First-principles data

[r²SCAN] trigonal Nb2O8Rb3Tm (P-3m1): m*_DOS (electrons) = 1.8 m_e, electron effective density of states (Nc) at 300 K = 6.1e+19 cm⁻³, CB1–CB2 separation = 0.00 eV, effective mass of holes = 3.8 m_e, m_h* (DOS) = 8.7 m_e, N_V (300 K) = 6.5e+20 cm⁻³
[r²SCAN] monoclinic Ag2LiPaS4 (P2/m): m*_DOS (electrons) = 6.1 m_e, electron effective density of states (Nc) at 300 K = 3.8e+20 cm⁻³, CB1–CB2 separation = 0.00 eV, effective mass of holes = 0.58 m_e, m_h* (DOS) = 0.72 m_e, N_V (300 K) = 1.5e+19 cm⁻³